Formula, Case, Functional, Remark, Result
non-crystalline SiO2, "reaction Si-O + H2 → Si-H + H-O of one molecule with one Si-O bond, at one 1.63 Å bond picked as typical, with the attacked Si bonded to 4 O, and the leaving O to 2 Si at an angle of 142° to the bond, in the product", r2SCAN+rVV10, a learned potential made the glass, Bader charge on Si at the site of attack 3.14 e; q_Bader(leaving O) -1.47 e; Bader charge of the molecule's attacking hydrogen -0.66 e; Bader charge of the transferred hydrogen 0.66 e
InGaZnO4 in a low-density amorphous state at 5.53 g/cm³, "Zn atom (bonded to 4 O; 3.45 Å from the defect) at interstitial H (charge -1; as H on metal; nearest metals In at 1.9 Å, In at 2.0 Å, Zn at 2.2 Å, Ga at 3.2 Å and Zn at 3.3 Å)", LAK on r2SCAN geometries, "such values missed their lab check; a learned potential made the glass; usually not the lowest form at this charge; the sign means little, as η is near 1", C_Q(⁶⁷Zn) 20.2 MHz